triclinic Na$_{2}$As$_{2}$SeS$_{3}$ (space group P1, triclinic), wavelength: 1550 by at 1550 nm, r²SCAN carried to HSE06's gap by Miller's rule -> largest effective NLO coefficient among phase-matching directions at 1550 nm 16.31 pm/V, phase-matched figure of merit d_eff²/n³ at 1550 nm 20.28 pm²/V², d$_{powder}$(1550 nm) 38.74 pm/V, d$_{max}$ (all polarizations parallel, 1550 nm) 88.56 pm/V
orthorhombic SrPbCl$_{4}$ (space group Pmn2$_{1}$, orthorhombic), wavelength: 1550 by at 1550 nm, r²SCAN carried to HSE06's gap by Miller's rule -> largest effective NLO coefficient among phase-matching directions at 1550 nm 1.78 pm/V, phase-matched figure of merit d_eff²/n³ at 1550 nm 0.44 pm²/V², d$_{powder}$(1550 nm) 1.57 pm/V, d$_{max}$ (all polarizations parallel, 1550 nm) 2.46 pm/V